Simulation summary

* bilayer of H-MoSeTe (Se-Mo-Te from the bottom) midway between AbA BcB and AbA CaC stacking, stacking listed bottom to top, anions in uppercase: DFT (LDA) (remark: not checked against measurements) ΔE_tot w.r.t. AbA BcB stacking 29.17 meV per unit cell, interlayer spacing d (between the facing atomic planes) 3.325 Å, electrostatic potential offset between vacuum plateaus (top minus bottom) 1249.3 mV
* bilayer of WSSe (S-W-Se from the bottom) on WSSe (Se-W-S from the bottom) with its upper layer shifted 1/6 of the cell's long diagonal from AbA AbA stacking, at -4% biaxial strain, sites lettered from the bottom, anions in capitals, AbA BcB is at 1/3: r2SCAN+rVV10 (remark: not checked against measurements) ΔE_tot w.r.t. AbA BcB stacking 38.94 meV per unit cell, interlayer spacing d (between the facing atomic planes) 3.465 Å, electrostatic potential offset between vacuum plateaus (top minus bottom) -8.8 mV
* bilayer MoSSe in AbA/AbA stacking with the S planes facing (bottom layer Se-Mo-S, top layer S-Mo-Se, read upward), +4% in-plane biaxial strain, sites labeled bottom to top, uppercase for anions and lowercase for cations: optB86b-vdW (remark: not checked against measurements; sensitive to the choice of valence shells) ΔE_tot w.r.t. AbA BcB stacking 87.43 meV per unit cell, interlayer spacing d (between the facing atomic planes) 3.611 Å
* bilayer of H-WSTe (S-W-Te from the bottom) in AbA AbA stacking, stacking listed bottom to top, anions in uppercase: r2SCAN+rVV10 (remark: not checked against measurements; rough, as the gap is nearly or fully closed) ΔE_tot w.r.t. AbA BcB stacking 79.24 meV per unit cell, interlayer spacing d (between the facing atomic planes) 3.937 Å, electrostatic potential offset between vacuum plateaus (top minus bottom) 2740.9 mV
* bilayer of H-WSeTe (Se-W-Te from the bottom) on H-WSeTe (Te-W-Se from the bottom) midway between AbA BcB and AbA CaC stacking, stacking listed bottom to top, anions in uppercase: optB86b-vdW (remark: not checked against measurements; sensitive to the choice of valence shells) ΔE_tot w.r.t. AbA BcB stacking 18.94 meV per unit cell, interlayer spacing d (between the facing atomic planes) 3.239 Å